When PtIr₂Zr in P4/mmm is calculated with vdW-DF-cx, the bulk modulus is 284 GPa.
When Pt₃PdGe₈ in Pm-3m is calculated with SevenNet-l3i5 (machine-learned potential), the bulk modulus is 94 GPa.
We ran DFT-r2SCAN on InPdSr in Pnma and found that its bulk modulus is 58 GPa.
We ran rVV10 on TaI₃Br in C2/m and found that its bulk modulus is 20 GPa.
When ordered Li₀.₅Na₀.₅AlSe₂ in I-42m is calculated with DFT-PBEsol, the bulk modulus is 40 GPa.
We ran PET-OMat-S (machine-learned potential) on CdTi₂I₄ in C2/m (remark: doubtful: it relaxed to a cell whose proportions differ from the given one's by over 8%) and found that its bulk modulus is 8 GPa.
We ran PET-OMat-S (machine-learned potential) on K₃SeF in Pm-3m (at the lattice parameters of K₃TeF) and found that its bulk modulus is 15 GPa.
We ran DFT-PBEsol on Au5Pd in P4/mmm and found that its bulk modulus is 180 GPa.
When PAt₃ in R-3 (at the lattice parameters of AsAt₃) is calculated with vdW-DF2, the bulk modulus is 7 GPa.
We ran PET-OMAD-S (machine-learned potential) on Lu₃CP in Cmcm (at the lattice parameters of Sc₃CP) and found that its bulk modulus is 134 GPa.
We ran vdW-DF3-opt1 on ZnRu₂Mo in Fm-3m and found that its bulk modulus is 266 GPa.
When Li₅HF₄ in R-3m is calculated with SG4, the bulk modulus is 62 GPa.
When VKHFBr₂ in Pmmm is calculated with SevenNet-0 (machine-learned potential), the bulk modulus is 34 GPa.
We ran DFT-PBEsol on MgSr₂O₂I₂ in C2/m and found that its bulk modulus is 35 GPa.
When AlPt₂Mn in Cmmm is calculated with DFT-PBEsol (remark: not the ground state), the bulk modulus is 196 GPa.
We ran GAM on ordered MgP₀.₅Sb₁.₅ in Cmc2₁ and found that its bulk modulus is 32 GPa.